With DFT (r2SCAN), we obtain for Al₄₈MgThSi₁₀ (P4/m) a formation energy of 0.1 eV per atom.
With r²SCAN+U, we obtain for VMoO2 (Pc) a formation energy of -1.7 eV per atom.
Calculations on AlInHgTe₄ (I-4) with hybrid DFT (HSE06) yield a formation energy of -0.5 eV per atom.
Calculations on gallium oxide (Ga₂O₃) (Cmc2₁) with hybrid DFT (HSE06) yield a formation energy of -1.9 eV per atom. In experiments on Ga2O3 (β, monoclinic, C2/m), the formation enthalpy is -1089.1 kJ/mol.